Task: estimate the r²SCAN+rVV10 result for HfSiSe [P4/nmm].
Answer: DOS at E_F with SOC 0.09 per eV per atom

Task: estimate the r²SCAN result for Co1 Se4 V2 [C2/m].
Answer: magnetic moment 0.00 μB/atom

Task: estimate the r²SCAN with HSE06 band edges result for Ca_W in Ca3 O6 W1 [R-3] (crystallographic site 3b, atomic coordinates (0, 0, 0.5)) (remark: further charges may be stable).
Answer: E(0/-2) - E_VBM 2.05 eV, E_CBM - E(0/-2) 2.83 eV, E(-3/-4) - E_VBM 3.25 eV and E_CBM - E(-3/-4) 1.62 eV

Q: What does r²SCAN give for neutral V_Nb in C2 Ga1 Nb4 P1 [P-6m2] (Wyckoff position 2g (0, 0, 0.36), Nb-rich limit)?
A: The energy of formation is 3.45 eV.

Q: What does HSE06 give for silver hopping between interstitial positions in bixbyite In2O3 [Ia-3] (q = +1)?
A: The E_m (3D) is 1.19 eV.

Task: estimate the r²SCAN result for the (101) surface of Ba1 O12 Sr3 Ti4 [P4/mmm] (top layer a half layer of SrO, then TiO2, SrO, TiO2 and BaO, from the bulk band edges).
Answer: CBM depth below vacuum 2.82 eV

Q: What does r²SCAN give for the (110) surface of Ba2 O8 Sn3 [C2/m] (top layer O, then O and Ba)?
A: The position of filled surface states above the valence band edge is 0.32 eV and the isotropic surface stress f (tensile positive) is 1.2 N/m.

Task: estimate the HSE06 result for the (110) surface of Rh1 Sc1 Zn4 [F-43m] (top layer ScRhZn2, then 2 Zn, from the bulk band edges).
Answer: ionization potential 3.66 eV